DFT results

A surface Ru atom (bonded to 6 Al and 4 Ru, and to Cl of the adsorbate; 0.1 Å above the adsorbate-free surface's top heavy atom) beside intact adsorbed PCl3 on bare RuAl (110) substrate (adsorbed at an areal density of 1.00/nm²) was studied in r²SCAN+rVV10 (remark: at best metastable, as a reacted form is lower), where its shortest bond length Ru-Al equals 2.57 Å, its longest bond length Ru-Al equals 2.65 Å, its shortest bond length Ru-Ru equals 2.97 Å, its longest bond length Ru-Ru equals 3.04 Å and its bond length Ru-Cl (to the adsorbate) equals 2.46 Å.